Calculated properties

B2GP-PLYP-D3(BJ)//ωB97X-D3(BJ) predicts that the gas-phase dissociative ionization e⁻ + CCl2I → CCl2⁺ + I + 2 e⁻ (remark: not checked against measurements) has a thermochemical threshold energy at 0 K of 10.73 eV.